DFT results

We ran PBE on a F-on-C substitution (F<sub>C</sub>) in anti-CdI2-type Ta<sub>2</sub>C (on 1 of 9 sublattice sites) and found that its near-Fermi-level density of states (DOS, window half-width ≈ 0.4 eV) is 0.381 states/eV per atom.

We ran LDA on a neutral Fe vacancy (V<sub>Fe</sub>) in CaFe<sub>2</sub>PAs (I4mm, No. 107) (cell size N<sub>atoms</sub> = 25) and found that its near-Fermi-level density of states (DOS, window half-width ≈ 0.4 eV) is 0.652 states/eV per atom.

When ordered Sn<sub>0.25</sub>Si<sub>0.25</sub>Ge<sub>0.5</sub> (Pm, No. 6) is calculated with PBE, the near-Fermi-level density of states (DOS, window half-width ≈ 0.4 eV) is 0.078 states/eV per atom.

We ran r²SCAN on a Pb-on-Na substitution (Pb<sub>Na</sub>) in NaPd<sub>3</sub>O<sub>4</sub> (Pm-3n, No. 223) (on 1 of 4 sublattice sites) and found that its near-Fermi-level density of states (DOS, window half-width ≈ 0.4 eV) is 0.322 states/eV per atom.

We ran PBE+D3(BJ) on an As-on-S substitution (As<sub>S</sub>) (next to 3 Ta) in MoTaS<sub>2</sub>Se<sub>2</sub> (P3m1, No. 156) (on 1 of 8 sublattice sites) and found that its near-Fermi-level density of states (DOS, window half-width ≈ 0.4 eV) is 0.375 states/eV per atom.

We ran r²SCAN+D3(BJ) on neutral Mo on the Nb site (Mo<sub>Nb</sub>) in NbMoS<sub>2</sub>Se<sub>2</sub> (P-6m2, No. 187) (cell size N<sub>atoms</sub> = 24) and found that its near-Fermi-level density of states (DOS, window half-width ≈ 0.4 eV) is 0.417 states/eV per atom.

When RhCoNi<sub>3</sub> (Imm2, No. 44) is calculated with PBEsol, the near-Fermi-level density of states (DOS, window half-width ≈ 0.4 eV) is 1.350 states/eV per atom, the degree of spin polarisation around E<sub>F</sub> is -43.48 %, the maximum local spin moment is 1.780 μB and the alloy formation enthalpy from the Immm parent compounds RhCo<sub>4</sub> and RhNi<sub>4</sub> is -6.653 meV per atom.

When Sb substituting for Se (site 2 of 4) in 4Hc-TaSe2 (P63mc) (1 in 24) is calculated with rev-vdW-DF2, the near-Fermi-level density of states (DOS, window half-width ≈ 0.4 eV) is 0.665 states/eV per atom.

We ran r²SCAN on CsCl-type LaZn (Pm-3m) and found that its near-Fermi-level density of states (DOS, window half-width ≈ 0.4 eV) is 0.934 states/eV per atom.

We ran rVV10 on a neutral Te vacancy (site 1 of 2) in Zr3Se4Te2 (P3m1) (36-atom cell) (remark: doubtful) and found that its near-Fermi-level density of states (DOS, window half-width ≈ 0.4 eV) is 0.335 states/eV per atom.

When neutral Pt on the Mg site (Pt<sub>Mg</sub>) in MgPtO<sub>2</sub> (R-3m, No. 166) (cell size N<sub>atoms</sub> = 28) is calculated with PBE, the near-Fermi-level density of states (DOS, window half-width ≈ 0.4 eV) is 0.629 states/eV per atom.

When a Sb-on-Se substitution (Sb<sub>Se</sub>) in TiMoSe<sub>2</sub>Te<sub>2</sub> (P-6m2, No. 187) (biaxially strained by -0.8% in the ordered crystal's own (0001) plane, 1 out of 8) is calculated with LDA (remark: doubtful: the average over energy may be far from the value at the Fermi level itself, and can even change the other way), the near-Fermi-level density of states (DOS, window half-width ≈ 0.4 eV) is 0.656 states/eV per atom.